formula, symmetry, case, theory, lowest zone-centre optic mode frequency (negative when imaginary) [cm^-1]
trigonal tellurium, -, (0001) in-plane biaxial strain of -1.6%, PET-MAD-S 1.6+D3(BJ) (machine-learned potential), 83.02
1T-hafnium ditelluride, "P-3m1, no. 164", -, r²SCAN+D3(BJ), 93.17
SnGeO2, P4/nmm, -3% biaxial strain in the (001) plane, DFT-LDA, 60.54
InGaPAs, "P3m1, no. 156", (0001) in-plane biaxial strain of -2.4%, GFN1-xTB (tight binding), 33.87